Computed values

formula & symmetry & case & functional & calculated Kohn–Sham gap in the local-density approximation (LDA) [eV] \\
\hline
La2Th2C3 & R-3m & compare: elements & DFT (LDA) & 0.00 \\
CdZnTe2 & I-42d & compare: elements & DFT (LDA) & 0.90 \\
Zr4CuP & P4/mcc & compare: mixture & DFT (LDA) & 0.00 \\
HfZr5C4 & C2/m & compare: mixture & DFT (LDA) & 0.00 \\